Simulation summary

crystal  space group  case  method  result
TiTaSi2P2  P4mm, No. 99  -  GGA-PBEsol  lowest Γ-point phonon frequency excluding acoustic modes (imaginary reported as negative) 126.4 cm⁻¹; phonon-limited basal-plane resistivity at room temperature 14.87 μΩ-cm; c-axis resistivity due to electron-phonon scattering at room temperature 84.67 μΩ-cm; e-ph coupling constant 0.397; electron mean free path at room temperature 12.36 nm
LuInRb2S4  P2/m, No. 10  -  GGA-PBEsol  lowest Γ-point phonon frequency excluding acoustic modes (imaginary reported as negative) 56.36 cm⁻¹; orientationally averaged electronic relative permittivity εr,∞ 5.570; orientationally averaged refractive index in the long-wavelength limit 2.360
MgCd5Se4Te2  P3m1, No. 156  -  GGA-PBEsol  lowest Γ-point phonon frequency excluding acoustic modes (imaginary reported as negative) 19.64 cm⁻¹; orientation-averaged phonon thermal conductivity at room temperature 3.090 W/(m K); in-plane (⊥ c) lattice thermal conductivity at room temperature 3.541 W/(m K); isotopically pure lattice thermal conductivity κ_pure at room temperature, averaged over x, y and z 3.146 W/(m K)
α-VBiPbO5  -  under 7.5 GPa pressure  GGA-PBEsol  lowest Γ-point phonon frequency excluding acoustic modes (imaginary reported as negative) 51.09 cm⁻¹; orientationally averaged electronic relative permittivity εr,∞ 6.117; orientationally averaged refractive index in the long-wavelength limit 2.473
cesium hexafluoroosmate(V)  R-3m, No. 166  -  MACE-MPA-0 (machine-learned potential)  lowest Γ-point phonon frequency excluding acoustic modes (imaginary reported as negative) 33.79 cm⁻¹
Li6PO5I  F-43m  -  SevenNet-l3i5 (machine-learned potential)  lowest Γ-point phonon frequency excluding acoustic modes (imaginary reported as negative) 114.7 cm⁻¹
AlB4N5  R3m, No. 160  -  r²SCAN  lowest Γ-point phonon frequency excluding acoustic modes (imaginary reported as negative) 183.9 cm⁻¹; orientation-averaged phonon thermal conductivity at room temperature 190.3 W/(m K); in-plane (⊥ c) lattice thermal conductivity at room temperature 246.4 W/(m K); isotopically pure lattice thermal conductivity κ_pure at room temperature, averaged over x, y and z 231.8 W/(m K)
titanium monosulfide  P-6m2, No. 187  -  DFT-LDA  lowest Γ-point phonon frequency excluding acoustic modes (imaginary reported as negative) 354.3 cm⁻¹
ordered Ba0.25Sr0.5Ca0.25Te  P2/m, No. 10  -  r²SCAN  lowest Γ-point phonon frequency excluding acoustic modes (imaginary reported as negative) 48.60 cm⁻¹; orientation-averaged phonon thermal conductivity at room temperature 3.867 W/(m K); isotopically pure lattice thermal conductivity κ_pure at room temperature, averaged over x, y and z 3.917 W/(m K)
In6NP4As  P3m1, No. 156  under 0.5 GPa pressure  optPBE-vdW  lowest Γ-point phonon frequency excluding acoustic modes (imaginary reported as negative) 32.08 cm⁻¹
CuNiLa2C  P4/mmm, No. 123  -  HISS  lowest Γ-point phonon frequency excluding acoustic modes (imaginary reported as negative) 43.37 cm⁻¹
MnNb4  I4/m, No. 87  (001) biaxial strain, ε = +3%  PET-MAD-S 1.6 (machine-learned potential)  lowest Γ-point phonon frequency excluding acoustic modes (imaginary reported as negative) 131.2 cm⁻¹
V5Ti  C2/m, No. 12  -  r²SCAN  lowest Γ-point phonon frequency excluding acoustic modes (imaginary reported as negative) 125.6 cm⁻¹
lithium thiogallate  P-4m2, No. 115  -  GGA-PBEsol  lowest Γ-point phonon frequency excluding acoustic modes (imaginary reported as negative) 115.2 cm⁻¹; orientationally averaged electronic relative permittivity εr,∞ 5.071; orientationally averaged refractive index in the long-wavelength limit 2.252; double refraction (ne − no) -0.144
ordered LiNaSe0.5Te0.5  P4mm, No. 99  -  DFT-LDA  lowest Γ-point phonon frequency excluding acoustic modes (imaginary reported as negative) -132.3 cm⁻¹
HfTaNiSi3  Amm2  -  GGA-PBEsol  lowest Γ-point phonon frequency excluding acoustic modes (imaginary reported as negative) 122.2 cm⁻¹
CoZnTi4N2  Amm2, No. 38  +2.4% biaxial strain in (010), no Poisson relaxation  r²SCAN  lowest Γ-point phonon frequency excluding acoustic modes (imaginary reported as negative) -57.23 cm⁻¹
ZrGe2O6  P-31m, No. 162  +6.75% shear, axes [11-20] and [0001]  GGA-PBEsol  lowest Γ-point phonon frequency excluding acoustic modes (imaginary reported as negative) 149.0 cm⁻¹; orientationally averaged electronic relative permittivity εr,∞ 4.723; orientationally averaged refractive index in the long-wavelength limit 2.173
MoHfSi2C4  P3m1, No. 156  -  HSE  lowest Γ-point phonon frequency excluding acoustic modes (imaginary reported as negative) 40.42 cm⁻¹
ordered Sn0.5Ge0.5  P-3m1, No. 164  under 2 GPa pressure  optB88-vdW  lowest Γ-point phonon frequency excluding acoustic modes (imaginary reported as negative) 31.98 cm⁻¹
Sr4Ir4TlCdSi2  I4mm  -  r²SCAN  lowest Γ-point phonon frequency excluding acoustic modes (imaginary reported as negative) 52.09 cm⁻¹
ordered In0.6Al0.4P  I-4m2, No. 119  (001) biaxial strain, ε = +1%  r²SCAN  lowest Γ-point phonon frequency excluding acoustic modes (imaginary reported as negative) 59.73 cm⁻¹; orientationally averaged electronic relative permittivity εr,∞ 8.647; orientationally averaged refractive index in the long-wavelength limit 2.941
In3Ga3As4Sb2  P3m1  -  GGA-PBEsol  lowest Γ-point phonon frequency excluding acoustic modes (imaginary reported as negative) 25.43 cm⁻¹; orientation-averaged phonon thermal conductivity at room temperature 7.594 W/(m K); in-plane (⊥ c) lattice thermal conductivity at room temperature 8.835 W/(m K); isotopically pure lattice thermal conductivity κ_pure at room temperature, averaged over x, y and z 7.640 W/(m K)
Al2In5AsSb6  R3m, No. 160  -  GGA-PBEsol  lowest Γ-point phonon frequency excluding acoustic modes (imaginary reported as negative) 21.36 cm⁻¹
ZnHgBeS3  Imm2, No. 44  -  HSE  lowest Γ-point phonon frequency excluding acoustic modes (imaginary reported as negative) 41.23 cm⁻¹
Sc4Cu3  R-3m  -  GGA-PBEsol  lowest Γ-point phonon frequency excluding acoustic modes (imaginary reported as negative) 95.66 cm⁻¹; phonon-limited basal-plane resistivity at room temperature 50.97 μΩ-cm; c-axis resistivity due to electron-phonon scattering at room temperature 59.25 μΩ-cm; e-ph coupling constant 0.537; electron mean free path at room temperature 2.674 nm
In5As4Sb  I-4m2  +1.6% uniaxial strain along [001]  r²SCAN  lowest Γ-point phonon frequency excluding acoustic modes (imaginary reported as negative) 37.83 cm⁻¹
barium orthostannate  Pbam, No. 55  -  HSE  lowest Γ-point phonon frequency excluding acoustic modes (imaginary reported as negative) 67.59 cm⁻¹
cubic gallium arsenide  -  +2.25% shear, axes [001] and [110]  HSE  lowest Γ-point phonon frequency excluding acoustic modes (imaginary reported as negative) 264.2 cm⁻¹
Cu4Mo  R-3m, No. 166  -  EAM (force field)  lowest Γ-point phonon frequency excluding acoustic modes (imaginary reported as negative) 37.15 cm⁻¹
ordered Ga0.25Al0.75P0.75Sb0.25  Cm, No. 8  uniaxially strained by -2% along [010]  HSE  lowest Γ-point phonon frequency excluding acoustic modes (imaginary reported as negative) 64.28 cm⁻¹
Al2Ga3BAs6  P3m1, No. 156  -  DFT-LDA  lowest Γ-point phonon frequency excluding acoustic modes (imaginary reported as negative) 40.41 cm⁻¹